Computed values

GaAs (F-43m) with Hf replacing 1.56% of the Ga atoms (3.4×10²⁰ cm⁻³), periodic array of neutral dopants, at the undoped r2SCAN lattice, no spin-orbit coupling; r2SCAN meta-GGA (remark: not checked against measurements; dopant states pin the Fermi level, so the carrier count is an estimate); energy of the conduction valley at L relative to the band edge (undoped host): 0.410 eV; change on doping in the energy of the conduction valley at L relative to the band edge: -0.014 eV
AlSb (F-43m) with Te replacing 1.56% of the Sb atoms (2.7×10²⁰ cm⁻³), periodic array of neutral dopants, at the undoped r2SCAN+rVV10 lattice, no spin-orbit coupling; r2SCAN meta-GGA (remark: not checked against measurements); energy of the conduction valley at L relative to the band edge (undoped host): 0.229 eV; change on doping in the energy of the conduction valley at L relative to the band edge: -0.005 eV; energy of the conduction valley at Γ relative to the band edge (undoped host): 0.626 eV; change on doping in the energy of the conduction valley at Γ relative to the band edge: 0.012 eV